formula  symmetry  system  functional  remark  result  lab value
Sc2GaAlS6  R3  -1% uniaxial strain along [0001]  PBEsol  -  E(ε) − E(0) 0.525 meV per atom; σ$_{uniaxial}$ (tensile > 0) -0.883 GPa  -
CoPtNi2Si4  Pm  +2% biaxial strain in the (001) plane  GFN1-xTB (tight binding)  doubtful: it relaxed to a cell whose proportions differ from the given one's by over 8%  average volume per atom 14.2 Å³/atom  -
TiVO$_{4}$  #65  cell parameters taken from TiNbO$_{4}$  PBE  -  density of electronic states g(E) within roughly 0.2 eV on either side of the Fermi level 0.519 states/eV per atom; spin polarisation near the Fermi level 99.98 %; maximum site-projected spin moment 0.833 μB  -
MnAs (manganese arsenide)  #62  -  revPBE  doubtful  theoretical energy band gap 0.00 eV  MnAs (P63/mmc): band gap = 0 eV (metallic, no gap)